Simulation summary

With PBEsol ΔSCF on r2SCAN+rVV10 geometries, we obtain for a surface Ni atom (bonded to 6 Si, and to Mo of the adsorbate; 1.3 Å below the adsorbate-free surface's top heavy atom) beside intact adsorbed MoO2Cl2 on NiSi(010) (clean surface, Pnma indexing, b = shortest axis) (coverage 0.89 per nm²) (remark: its lab check passed, but had no case like this; the thin slab distorts; the surface is metastable, as it has a lower form; its calibration, in a metal, may not carry over) a Ni 2p3/2 BE (vs. E_F, one-point calibration to experiment) of 853.47 eV. Calculations on the reaction Ru(EtCp)(dmpd)* → Ru(CH3C(CH)CHC(CH2)CH3)(EtCp)* + H* on Ru(0001) precovered with 1.3 (EtCp) per nm² (1.59 nm² cell, dmpd: 2,4-dimethylpentadienyl) with RPBE//rev-vdW-DF2 (remark: the barrier may be too high, as the path starts above the reactants' lowest state) yield a ΔE_a,app (covered − clean), with gas-phase reference states of 0.96 eV. Calculations on gas-phase BH(CO) fragmenting into B(CO) and atomic hydrogen with CCSD(T)//ωB97X-D3(BJ) (remark: not checked against measurements) yield an energy required to break the bond at T = 0 K of 4.35 eV. Calculations on SiCl2I adspecies on the Si-terminated (011) surface of PtSi (cell axes b < a < c) with r2SCAN+rVV10//rev-vdW-DF2 (remark: the same calculation in rev-vdW-DF2 missed its lab check) yield a formation energy w.r.t. HCl(g) + SiH4(g) + HI(g) + H2(g) of -3.73 eV. With PBEsol, we obtain for a self-adatom on bcc W(211) (ideal cut) (remark: the same calculation in r2SCAN missed its lab check) an activation energy for migration along [-111] of 0.82 eV, an E_f + E_m for diffusion parallel to [-111] of 1.98 eV, an E_m (⊥ [-111]) of 1.81 eV and an activation energy Q for diffusion across the [-111] direction, including formation and migration of 2.97 eV. With ωB97X-D3(BJ), we obtain for gaseous W(CO)3 (name: tricarbonyltungsten) a central atom–ligand distance d(W–C) of 1.914 Å and a C–W–C valence angle of 86 °. With optB88-vdW//rev-vdW-DF2, we obtain for the dissociation step *Ti(CH3)Cl → *TiCl + *CH3 on the (100) facet of TiN terminated by both N and Ti (remark: this method puts whole depositions too far uphill) a ΔE of reaction with adsorbates at infinite separation of 1.40 eV. With r2SCAN+rVV10, we obtain for an isolated TiO2(112) slab of 4 cation layers cleaved from bulk anatase (I41/amd) (bare) (remark: not checked against measurements; the k-mesh can miss a band edge) an E_vac − E_CBM(bulk) averaged over both faces of 5.62 eV. With DD-r2SCAN, we obtain for a native N interstitial next to a Ge-on-Al substitution in wurtzite AlN (space group P63mc) (in its lowest form at each charge) (remark: not checked against measurements) a lowest principal elastic dipole moment at charge +1 and E_F = E_v (positive sign: defect expands the lattice) of 10.5 eV, an intermediate principal value of the elastic dipole tensor (positive = expansive) for charge state +1, Fermi level at the VBM of 13.3 eV and a largest principal value of the elastic dipole tensor in charge state +1 with the Fermi level at the VBM (positive for lattice expansion) of 24.0 eV. Calculations on an In-on-Hf substitution in monoclinic HfO2 (net spin 1 μB at charge 0 and 0 μB at charge -1) with HSE06 (remark: the same atoms are lower as another defect; such barriers missed their lab check, and real ones can be far lower) yield a classical activation energy for electron capture at charge 0, from the CC diagram of 1.58 eV. With PW6B95-D3(BJ)//ωB97X-D3(BJ), we obtain for the reactant complex of the gas-phase reaction Hf(CH3O)3Cp + HOSiH2OSiH2OH → Hf(OSiH2OSiH2OH)(CH3O)2Cp + CH3OH (singlet; second reactant: a molecular model of a pair of neighbouring silanols; surface modeled: silica) (remark: not checked against measurements) a relative enthalpy at 298 K (vs. separated reactants) of -72.9 kJ/mol. Calculations on Ia-3 In2O3 containing 1.9×10²¹ Sn atoms/cm³ in place of 6.25% of the In atoms (periodic array of neutral dopants, site beside 6 O, at the undoped r2SCAN lattice, site symmetry -3) with r²SCAN (remark: not checked against measurements; another form is close in energy, and other methods may prefer it) yield a Δ_SOC(E_F − E_C) for the undoped host with rigid bands at the same electron concentration n of -0.002 eV. Calculations on interstitial Mo in wurtzite ZnO (space group P63mc) with HSE06 (remark: this charge state isn't settled) yield a r_min(Mo–O), charge state q = +3 of 2.06 Å. Calculations on the reaction AsH3(g) → AsH2* + H* (dissociative adsorption) at the two atoms of one dimer (bare Si and bare Si) on clean strained-Si (001) surface (2×1, +3.0% in-plane strain) (2.51 nm² cell) with RPBE//r2SCAN+rVV10 (remark: r2SCAN+rVV10 missed its lab check on barriers) yield an energy barrier measured from the adsorbed state of 0.48 eV, a ΔE_TS with reactants at infinite separation as reference of 0.03 eV and a backward reaction barrier of 1.99 eV. Calculations on rutile TiO2 with 4 Si for Ti in 8 formula units (one quasi-random cell, stress-free, space group Cm, the ideal rutile cell's axes a ≤ b) with LDA (remark: not checked against measurements; undoped rutile TiO2 comes out much too soft; includes local shifts around the defects) yield an avg. Ti polar shift ∥ a of 0.052 Å, an average polar shift of Ti in the b direction of 0.052 Å and an avg. Ti polar shift ∥ c of 0.002 Å. Calculations on an O atom (bonded to 1 In and 2 Ga; 2.99 Å from the defect) at interstitial H (charge -1; as a hydroxyl; nearest metals Ga at 2.5 Å, In at 2.5 Å, In at 2.6 Å, In at 2.7 Å and Zn at 2.8 Å) in amorphous In-Ga-Zn-O (In:Ga:Zn = 1:1:4) with r²SCAN (remark: such values missed their lab check; a learned potential made the glass; it may ionize in a larger cell; metals trap two of the electrons, and in HSE06 such forms are almost never as stable as charge +1; includes a lasting rearrangement of the glass) yield a C_Q (e²qQ/h) of ¹⁷O of 5.08 MHz and a quadrupolar asymmetry parameter η_Q of 0.58. Calculations on the reaction Ru(dmbd)(CO)3 → Ru(dmbd)(CO)2* + CO (Ru(dmbd)(CO)3 = tricarbonyl(2,3-dimethylbutadiene)ruthenium) at a full inhibitor layer of bis(dimethylamino)dimethylsilane (bound by SiMe2(NMe2)2 + H* → SiC4H12N* + C2H7N; 0.7 per nm²) on methylated amorphous SiO2 as a model for SiOCH, with 2.8 Si–CH3 nm⁻² and 1.4 OH nm⁻² (1.45 nm² cell) with r2SCAN+rVV10 (remark: not checked against measurements; a spectator ligand has slipped on or left its metal; one patch of a glass that a learned potential made; the slab may have a lower form) yield an overall reaction energy, separated reactants to separated products of 2.30 eV. With r2SCAN+rVV10, we obtain for the reaction HCl(g) → Cl(surface) + 1/2 H2(g) on (110) face of Mo carrying half a monolayer of O adatoms in threefold hollows with 2×1 periodicity, following adsorptive uptake of 7.2 Cl per nm² (1.12 nm² cell) (remark: this method missed its lab check; a rebuilt layer, which a real surface needn't reach) a ΔE_r averaged over coverage from 0 to this value of -1.21 eV. With r2SCAN+rVV10, we obtain for a polar o-phase (Pca21) Hf0.5Zr0.5O2 (001) film with 7 layers of metal ions and vacuum on both sides (polar axis c, Hf and Zr in alternate planes, bare, faces named by its polarization as cut) (remark: this method missed its lab check; the film left that phase as it relaxed, and what it became depends on the search) an expansion (+) or contraction (−) of the 1–2 cation layer spacing relative to bulk (numbering starts at the face the polarization points toward) of 6.9 %, an expansion (+) or contraction (−) of the 2–3 cation layer spacing relative to bulk (numbering starts at the face the polarization points toward) of 5.3 %, an expansion (+) or contraction (−) of the 3–4 cation layer spacing relative to bulk (numbering starts at the face the polarization points toward) of 4.6 %, an expansion (+) or contraction (−) of the 4–5 cation layer spacing relative to bulk (numbering starts at the face the polarization points toward) of 4.4 %, an expansion (+) or contraction (−) of the 5–6 cation layer spacing relative to bulk (numbering starts at the face the polarization points toward) of 5.0 % and an expansion (+) or contraction (−) of the 6–7 cation layer spacing relative to bulk (numbering starts at the face the polarization points toward) of 4.5 %. With r2SCAN+rVV10//rev-vdW-DF2, we obtain for the reaction Co(CH2CHCH2)(CO)3* + O* → Co(CH2CHCH)(CO)3* + OH* on the Co(0001) surface (remark: the same calculation in rev-vdW-DF2 missed its lab check; its magnetic state may differ from rev-vdW-DF2's) an activation energy E_a (reference: reactants adsorbed separately) of 0.91 eV. Calculations on an interstitial Li atom in tungstenite (WS2) (space group P63/mmc) with DD-RSH-CAM yield a r_min(Li–S), charge state q = +1 of 2.43 Å. With r2SCAN+rVV10, we obtain for a (001)-cut slab of alpha-PbO2-type SnO2 (Pbcn) with 6 cationic layers and vacuum on both sides (indexed on a 4.7 × 5.7 × 5.2 Å cell, bare) (remark: the same calculation in HSE06 missed its lab check; the k-mesh can miss a band edge) an ionisation potential from the bulk valence band maximum averaged over the two faces of 8.42 eV. Calculations on the reaction P(SiH3)3(g) → P(SiH3)2* + SiH3* (dissociative adsorption) at two bonded surface atoms (bare Ge and bare Ge) on otherwise H-terminated Ge(110) (1.36 nm² cell) with r2SCAN+rVV10 yield a d(P–Ge) at the TS (bond formed) of 2.39 Å, a d(Si–Ge) at the TS (bond formed) of 2.70 Å, a TS bond length of the P–Si bond that is cleaved of 2.48 Å and a lower bound on the magnitude of the imaginary frequency at the transition state of 145 cm^-1. Calculations on an ordered monolayer of the carboxylic acid C5H10O2 (R-COOH → RCOO* + ½ H2, R = butyl) on clean Cu(100) (3.94 molecules per nm², 1 per cell) with rev-vdW-DF2 (remark: this kind of calculation missed its lab check; such tilts were far too large) yield a cant angle of the chains from the surface normal of 57 °.